Computed values

1. orthorhombic gold copper germanide Au14CuGe (space group Amm2, #38): r²SCAN DOS within ~0.4 eV of EF 0.307 states/eV per atom
2. Ti2Ni3Si4 (space group P-3m1): HISS DOS within ~0.4 eV of EF 0.287 states/eV per atom
3. trigonal V7ZrC4S4 (space group P-3m1, #164), middle pair: PBEsol DOS within ~0.4 eV of EF 0.677 states/eV per atom, energy of the pair relative to the two isolated defects 0.368 eV
4. monoclinic Y4SiSeS2 (space group P2/m, #10), neutral V_Se center, 32-atom cell: r2SCAN+SOC DOS within ~0.4 eV of EF 0.336 states/eV per atom
5. hexagonal AuCr4GeC2 (space group P-6m2, #187), Mo_Cr center (site 2 of 2), 1 in 16: r²SCAN (remark: doubtful: the cells may be in different spin or electronic states, so their differences needn't come from the stated change) DOS within ~0.4 eV of EF 0.579 states/eV per atom, total magnetization of the cell 10.23 Bohr magnetons
6. orthorhombic titanium palladium phosphide TiPdP (space group Pnma, #62): MS-B86bl DOS within ~0.4 eV of EF 0.682 states/eV per atom
7. hexagonal intermetallic AgIn (space group P6/mmm, #191), neutral In_Ag center, 36-atom cell: HSE06 DOS within ~0.4 eV of EF 0.290 states/eV per atom
8. cubic tungsten iridium oxide WIrO6 (space group Fm-3m, #225), Nb_W center, 1 in 4: PBEsol DOS within ~0.4 eV of EF 0.500 states/eV per atom